First-principles data

| Formula | Symmetry | Functional | Magnetization M [Bohr magnetons per atom] |
|---|---|---|---|
| MnCl3 | R-3c | r2SCAN+rVV10 | 1.00 |
| YNi₂Zn₃ | P6/mmm, No. 191 | r2SCAN+rVV10 | 0.00 |
| BaAg₄Te₃ | Cm, No. 8 | r2SCAN+rVV10 | 0.00 |
| LuPtSi | F4̄3m, No. 216 | DFT-r2SCAN | 0.00 |
| KI₃Cl₂ | P2₁/m, No. 11 | DFT-r2SCAN | 0.00 |
| KScSe₂ | R3̄m, No. 166 | DFT-PBEsol | 0.00 |
| AcTeBr | P4/nmm | r2SCAN+rVV10 | 0.00 |
| LiI₃·2H₂O | P1, No. 1 | r2SCAN+rVV10 | 0.00 |
| RbCu₃S₂ | P3̄m1, No. 164 | r2SCAN+rVV10 | 0.00 |
| Mg₂ZnF₆ | P321, No. 150 | DFT-r2SCAN | 0.00 |
| Hg₃As₂O₆ | P312, No. 149 | DFT-r2SCAN | 0.00 |
| SrTa₄O₁₁ | P6₃22, No. 182 | DFT-r2SCAN | 0.00 |
| Sc₂Ni₄Pd₂B | P4/mmm, No. 123 | DFT-r2SCAN | 0.00 |
| Nowotny–Juza LiCdAs | - | DFT-r2SCAN | 0.00 |
| potassium aluminium tetrafluoride | Cmcm, No. 63 | r2SCAN+rVV10 | 0.00 |
| Li₂Rh₃B₂ | Pbam, No. 55 | r2SCAN+rVV10 | 0.00 |
| Mg₃Pt₃SnGe₂ | I4̄m2, No. 119 | DFT-r2SCAN | 0.00 |
| YCdAl₂ | P4/mmm, No. 123 | DFT-r2SCAN | 0.00 |
| strontium monoxide | P6₃/mmc, No. 194 | r2SCAN+rVV10 | 0.00 |
| SrSeBr | P2₁/c, No. 14 | vdW-DF-cx | 0.00 |
| LiNiSb | P3̄m1, No. 164 | DFT-PBEsol | 0.00 |
| Ba₈HfSn₇O₂₄ | Pm3̄m, No. 221 | DFT-r2SCAN | 0.00 |
| Rh₃Se₈ | R3̄, No. 148 | DFT-r2SCAN | 0.00 |
| orthorhombic-II zirconium(IV) oxide | - | DFT-r2SCAN | 0.00 |
| Sr2AlSbO6 | I4/m | DFT-r2SCAN | 0.00 |
| B₄N₄Te₃ | P2, No. 3 | DFT-r2SCAN | 0.00 |
| Li₂IrF | R3̄m, No. 166 | DFT-r2SCAN | 0.00 |
| YAl2AsSe6 | P1 | DFT-r2SCAN | 0.00 |
| Na₂ThCl₆ | P3̄1m, No. 162 | r2SCAN+rVV10 | 0.00 |
| Sn(NH₃)₂Br₂ | C2, No. 5 | DFT-r2SCAN | 0.00 |
| Ti₃Os | Fm3̄m, No. 225 | DFT-r2SCAN | 0.69 |
| Zr₂Pb₂AsS₂ | P3̄m1, No. 164 | r2SCAN+rVV10 | 0.00 |